Computed values

Task: estimate the HSE06 (partly with r2SCAN force constants) + T-matrix and Boltzmann transport result for a substitutional tantalum impurity at the silicon site in beta-silicon nitride (P6_3/m) (charge state +1, free-carrier scattering neglected, defect concentration 1 × 10²⁰ cm⁻³, directionally averaged) (remark: the same calculation in r2SCAN missed its lab check on dopants that give free carriers; the defect's scattering is probably a little low; this method makes the pure crystal's conductivity far too high).
Answer: lattice thermal conductivity at 200 K 73.5 W/(m K), lattice thermal conductivity at 400 K 50.4 W/(m K) and lattice thermal conductivity at 600 K 38.4 W/(m K)

Q: What does HSE06 (partly with r2SCAN force constants) + T-matrix and Boltzmann transport give for a substitutional bismuth impurity at the aluminum site in corundum (aluminum oxide) (neutral defects, 1 × 10²⁰ cm⁻³, directionally averaged) (remark: the same calculation in r2SCAN missed its lab check; may not be converged in the phonon mesh)?
A: The lattice thermal conductivity at 200 K is 33.6 W/(m K), the lattice thermal conductivity at 400 K is 18.2 W/(m K) and the lattice thermal conductivity at 600 K is 13.0 W/(m K).

Task: estimate the r2SCAN + T-matrix and Boltzmann transport result for Br on C's site in 4H-SiC (P63mc) (4H polytype, hexagonal (h) C site, charge +3, no free-carrier scattering, 1e20 defects/cm³, averaged over directions) (remark: this method missed its lab check on dopants that give free carriers; the defect's scattering is probably a little low).
Answer: lattice thermal conductivity at 200 K 272 W/(m K), lattice thermal conductivity at 400 K 123 W/(m K) and lattice thermal conductivity at 600 K 85.3 W/(m K)

Q: What does PBEsol (partly with r2SCAN force constants) + T-matrix and Boltzmann transport give for a substitutional zinc impurity at the germanium site in zinc blende Ge0.5Si0.5 (F-43m) (ordered model, q = -2, n_def = 1×10²⁰ cm⁻³, without phonon-carrier scattering) (remark: the same calculation in r2SCAN missed its lab check on dopants that give free carriers; the real, disordered material conducts heat much less well)?
A: The lattice thermal conductivity at 200 K is 110 W/(m K), the lattice thermal conductivity at 400 K is 57.8 W/(m K) and the lattice thermal conductivity at 600 K is 39.2 W/(m K).